{"compound": "boron nitride (BN)", "space_group": "F-43m", "system": "complex formed by a S dopant on a N site and a N monovacancy (S_N–V_N), charge +1, spin 1/2, about Cs symmetry, nucleus: B with 4 N at 1.55 to 1.56 Å, 2.48 Å from the atom with the most spin, mean of 3 alike", "method": "PBEsol on HSE06 geometries", "remark": "a lower, rearranged state exists", "isotropic ¹¹B hyperfine coupling a [MHz]": 7.55, "axial ¹¹B hyperfine coupling b (A∥ = a + 2b) [MHz]": 0.98, "quadrupole coupling eQVzz/h of ¹¹B [MHz]": 0.26, "net spin on the atom (in its Voronoi cell) [electrons]": 0.008}
{"compound": "wurtzite aluminium nitride", "system": "complex formed by a B dopant on an Al site and a Be dopant on an Al site (B_Al–Be_Al), charge 0, spin 1/2, about C1 symmetry, nucleus: B with 4 N at 1.60 to 1.67 Å, part of the defect, 1.6 Å from the atom with the most spin", "method": "DD-PBE0 on HSE06 geometries", "isotropic ¹¹B hyperfine coupling a [MHz]": -22.5, "axial ¹¹B hyperfine coupling b (A∥ = a + 2b) [MHz]": 2.56, "quadrupole coupling eQVzz/h of ¹¹B [MHz]": 0.31, "net spin on the atom (in its Voronoi cell) [electrons]": -0.012}